DFT results

At the r²SCAN+rVV10 on r²SCAN geometries level, the recoil ejection of SiF from the surface of F-substituted H:Si(100)-(2×1) (3.4 F/nm² replacing H, originally one H per dimer atom) (SiF group with 3 Si–Si bonds to the solid and its Si at 1.51 Å below the outermost atom, launched as a whole along the outward normal, 1.18 nm² surface cell, T = 0 K) (remark: the same calculation in r2SCAN missed its lab check on differences between elements' cohesive energies) shows an energy required to fully detach neutral SiF without re-optimisation of either fragment of 6.57 eV.

According to transition-state theory on r²SCAN+rVV10, dicarbonyl(cyclopentadienyl)(ethyl)ruthenium adsorbed on a full inhibitor layer of acetic acid (bound by AcOH → C2H3O2* + ½ H2; 7.6 per nm²) on Ru(0001) (clean surface) (1.57 nm² periodic slab, gas held at 10 Pa) (remark: not checked against measurements; with estimated vibrations) has a log10 of the equilibrium fractional coverage by the intact molecule at 250 °C, ignoring reactions of -10.1.

At the ωB97M-V/SMD//B3LYP-D4 level, H3O⁺-assisted cleavage of the Si–O bond by H3PO4 in water for the Si(OH)3-OSiH3 cluster model of SiO2 (reactants plus 3 explicit H2O, preformed etchant complex conc. 1 M, associative mechanism) (remark: this method missed its lab check; a lower path may exist) shows a Gibbs free energy barrier at 25 °C (largest rise from the reactants or any preceding minimum) of 67.2 kJ mol⁻¹ and a log10 of the per-bond transition state theory rate in s⁻¹ at 25 °C with 1 M preformed etchant complex of 1.0.

At the r²SCAN+rVV10 level, the removal of one surface atom as GaCl3(g) on initially bare amorphous InGaZnO4, after replacing 7.7 O per nm² by 2 Cl each (1.16 nm² cell) (remark: not checked against measurements; a rebuilt layer, which a real surface needn't reach; an upper bound; one patch of a glass that a learned potential made) shows a removal energy of the most easily removed site found, with surface species providing any ligands of 1.54 eV.

At the ωB97M-V/C-PCM//B3LYP-D4 level, the aqueous-phase reaction of HF with Si(SiH3)2(OH)-SiH3 (Si cluster model) that breaks the Si-Si bond (no further explicit waters, etchant at 1 mol/L, direct path with no adduct) (remark: this method missed its lab check) shows a Gibbs free energy barrier at 25 °C (largest rise from the reactants or any preceding minimum) of 163.1 kJ mol⁻¹ and a log10 k (Eyring, per bond, k in s⁻¹, 25 °C, 1 M etchant) of -15.8.

At the GGA-PBEsol level, the bcc Mo Σ11 (113)[1-10] symmetric tilt grain boundary containing S (Γ = 1/0.99 atoms/nm²) (remark: only its sign in r2SCAN was checked against measurements) shows a Rice-Wang embrittlement energy per solute atom, signed negative for embrittlers and positive for cohesion enhancers, solute at its lowest-energy site on either fracture surface of -1.77 eV.

According to r²SCAN+rVV10, Ca-doped tetragonal (P42/nmc) ZrO2 with Ca on 3.12% of cation sites and compensating vacancies on 1.56% of O sites (in-plane cell vectors of the polar phase's (111) plane scaled by 0% biaxial strain, own orientation of lowest energy, one special quasi-random Zr31CaO63 cell) (remark: this method missed its lab check) has a relative energy with respect to the ferroelectric Pca2_1 film of 14.5 meV per formula unit.

According to HSE06 ΔSCF on r²SCAN+rVV10 geometries, an O atom (in O4Ru; bonded to Ru; accepting an H bond from O; one of 2 alike) of reacted RuO4 (turned into CH3O4Ru (with CH3 from the slab, on Si)) on trimethylsilylated α-cristobalite SiO2(101) (2.4 OSiMe3/nm², 2.4 OH/nm²) (surface concentration Γ = 0.61 nm⁻²) (remark: its lab check passed, but had no case like this; one of several forms of this termination; other products may be lower; less sure, as electrons probably drifted into a level that the hole pulls down) has a BE(O 1s) relative to E_vac of the surface prior to adsorption (single-line experimental calibration) of 536.99 eV and an O 1s BE shift from the substrate signal of -0.24 eV.